{"formula": "NaAc4AuO8", "sg": "Cmmm", "xc": "r²SCAN", "field gradient Vzz (Au) [×10²¹ V/m²]": 24.6, "field gradient's asymmetry (Au)": 0.01}
{"formula": "MnIr2Ga8", "sg": "C2/m", "xc": "r²SCAN", "field gradient Vzz (Ir) [×10²¹ V/m²]": 12.9, "field gradient's asymmetry (Ir)": 0.66}
{"formula": "AuRuLa₂", "sg": "P2/m, No. 10", "xc": "r²SCAN", "field gradient Vzz (Au) [×10²¹ V/m²]": 3.44, "field gradient's asymmetry (Au)": 0.79, "quadrupole coupling size (Au) [MHz]": 45.5, "highest NQR line (Au) [MHz]": 25.0}
{"formula": "Pt₆Sr₂SiB", "sg": "R-3m, No. 166", "xc": "r²SCAN", "field gradient Vzz (Pt) [×10²¹ V/m²]": -21.0, "field gradient's asymmetry (Pt)": 0.02}
{"formula": "CeIrSi3", "sg": "I4mm", "xc": "r²SCAN", "field gradient Vzz (Ir) [×10²¹ V/m²]": -10.3, "field gradient's asymmetry (Ir)": 0.02, "quadrupole coupling size (Ir) [MHz]": 203, "highest NQR line (Ir) [MHz]": 101}
{"formula": "IrAsSe", "sg": "Pbca, No. 61", "xc": "r²SCAN", "field gradient Vzz (Ir) [×10²¹ V/m²]": -5.03, "field gradient's asymmetry (Ir)": 0.85, "quadrupole coupling size (Ir) [MHz]": 99.3, "highest NQR line (Ir) [MHz]": 55.3}
{"formula": "AuLa₇Br₁₂", "sg": "P-1, No. 2", "xc": "r2SCAN+rVV10", "field gradient Vzz (Au) [×10²¹ V/m²]": 24.4, "field gradient's asymmetry (Au)": 0.11, "quadrupole coupling size (Au) [MHz]": 322, "highest NQR line (Au) [MHz]": 161}
{"formula": "BiAu₂Er₅", "sg": "I4/mcm, No. 140", "xc": "r²SCAN", "field gradient Vzz (Au) [×10²¹ V/m²]": -19.6, "field gradient's asymmetry (Au)": 0.59, "quadrupole coupling size (Au) [MHz]": 259, "highest NQR line (Au) [MHz]": 137}
{"formula": "BaAgAu2Zn", "sg": "I-4m2", "xc": "r²SCAN", "field gradient Vzz (Au) [×10²¹ V/m²]": -18.5, "field gradient's asymmetry (Au)": 0.23, "quadrupole coupling size (Au) [MHz]": 244, "highest NQR line (Au) [MHz]": 123}
{"formula": "AuPtPdTe₄", "sg": "Imma, No. 74", "xc": "r2SCAN+rVV10", "field gradient Vzz (Au) [×10²¹ V/m²]": 1.63, "field gradient's asymmetry (Au)": 0.65, "quadrupole coupling size (Au) [MHz]": 21.5, "highest NQR line (Au) [MHz]": 11.5}
{"formula": "Sc₄Si₂C", "sg": "C2/m, No. 12", "xc": "r²SCAN", "field gradient Vzz (Si) [×10²¹ V/m²]": 1.61, "field gradient's asymmetry (Si)": 0.22, "field gradient Vzz (C) [×10²¹ V/m²]": 0.99, "field gradient's asymmetry (C)": 0.69}
{"formula": "MgRbCs₂F₆", "sg": "Fm-3m, No. 225", "xc": "r²SCAN", "field gradient Vzz (Cs) [×10²¹ V/m²]": -1.29, "field gradient's asymmetry (Cs)": 0.00, "quadrupole coupling size (Cs) [MHz]": 0.107, "highest NQR line (Cs) [MHz]": 0.023, "field gradient Vzz (Rb) [×10²¹ V/m²]": 0.187, "field gradient's asymmetry (Rb)": 0.00}